Q: What does r2SCAN give for rhombohedral Li4TaNb3O12 (R3, no. 146)?
A: The density ρ is 5.34 g/cm3, the E_compound − E_competing phases is 1 meV per atom and the atomisation energy per atom is 6.22 eV atom⁻¹.